| Formula | Symmetry | Case | Functional | Remark | Result |
|---|---|---|---|---|---|
| α-quartz SiO2 | P3221 | interstitial Si, in its lowest form at each charge | DD-r²SCAN | not checked against measurements | relaxation volume (charge +2, Fermi level at the valence band top) 22.3 Å³; relaxation volume (charge +2, Fermi level at the conduction band bottom) 63.6 Å³; slope of the formation energy with tensile biaxial strain in the (001) plane (charge +2, Fermi level at the valence band top) -105 meV/%; slope of the formation energy with tensile strain under uniaxial stress along [100] (charge +2, Fermi level at the valence band top, minimum over orientations) -103 meV/%; slope of the formation energy with tensile strain under uniaxial stress along [100] (charge +2, Fermi level at the valence band top, maximum over orientations) 8 meV/% |
| rearranged model of OH-containing a-InGaZnO₄ with HF adsorbed at an areal density of 1.7 nm⁻² | - | removal of one surface atom as ZnF2(g), 1.16 nm² cell | HSE06//r²SCAN+rVV10 | not checked against measurements; a rebuilt layer, which a real surface needn't reach; an upper bound; one patch of a glass that a learned potential made | removal energy (at the easiest site found, with any ligands taken from the surface) 3.77 eV |